We ran HSE06 on the (0 0 1) facet of Ga₂AlAsSe₃ [Cm] (terminated by half a layer of Ga over Se, from the bulk band edges) and found that its CBM depth below vacuum is 4.20 eV. When C on N's site next to Li on Al's site in wurtzite AlN [P63mc] is calculated with PBE0 (remark: C_N–Li_Al can rearrange into a lower defect), the pair binding energy (positive = bound) for (C_{N}–Li_{Al})′ from C_{N}× + Li_{Al}′ is 1.17 eV, the pair binding energy (positive = bound) for (C_{N}–Li_{Al})′′ from C_{N}′ + Li_{Al}′ is 0.59 eV and the pair binding energy (positive = bound) for (C_{N}–Li_{Al})′′′ from C_{N}′ + Li_{Al}′′ is -1.63 eV.